Computed values

cubic Co2CrGe (Fm-3m), ε_biax = -1.5% in the (110) plane
functional: PBEsol+SOC
N(E) within ~0.2 eV of EF: 0.600 states/eV per atom
highest spin magnetic moment among all atomic sites: 2.075 Bohr magnetons
largest single-atom μ_orb (magnitude): 0.025 Bohr magnetons

Al2Se3S2 (Cm), -1% uniaxial strain along [010]
functional: HSE06
computed band gap Eg: 2.67 eV

orthorhombic B4BiAsSb2 (Amm2), (001) biaxial strain, ε∥ = +1.6%, ε⊥ = 0
functional: B3PW91
computed smallest valence-to-conduction band gap at the same k-point: 1.495 eV
optical transition energy (median): 5.716 eV

rhombohedral Al2Ga2Sc3N7 (R3m), +2.4% uniaxial strain parallel to [11-20]
functional: HSE06
computed band gap Eg: 1.77 eV

tetragonal IrSc2Mg (P4/mmm), ε_biax = +1% in the (110) plane
functional: LDA (VWN)
N(E) within ~0.2 eV of EF: 0.652 states/eV per atom
Fermi velocity averaged over the Fermi surface: 3.788 10⁵ m/s

monoclinic C4H10F4GeS2 (P2_1/c), under an applied pressure of 1.5 GPa
functional: SevenNet-0+D3(BJ) (machine-learned potential)
remark: without LO-TO splitting
highest Γ-point phonon frequency: 3112 cm-1

hexagonal GaTa4GeC2 (P-6m2), lattice fixed to that of V4GaGeC2
functional: TM
N(E) within ~0.2 eV of EF: 0.290 states/eV per atom

monoclinic Ga4Ca3Si2 (C2/m)
functional: PET-OMat-S (machine-learned potential)
average volume per atom: 22.4 A^3/atom